Within scalar-relativistic r²SCAN, a pair of neutral He and F atoms in vacuum (lowest unrestricted SCF solution located) is found to have a N↑ − N↓ at 1.2 Å separation of 1, a N↑ − N↓ at 1.3 Å separation of 1, a N↑ − N↓ at 1.4 Å separation of 1, a N↑ − N↓ at 1.5 Å separation of 1, a N↑ − N↓ at 1.6 Å separation of 1 and a N↑ − N↓ at 1.8 Å separation of 1.

a pair of neutral P and Ca atoms in vacuum (lowest unrestricted SCF solution located) was studied in scalar-relativistic r²SCAN, where its N↑ − N↓ at 0.45 Å separation equals 1, its N↑ − N↓ at 0.5 Å separation equals 1, its N↑ − N↓ at 0.6 Å separation equals 1, its N↑ − N↓ at 0.7 Å separation equals 1, its N↑ − N↓ at 0.8 Å separation equals 5 and its N↑ − N↓ at 0.9 Å separation equals 1.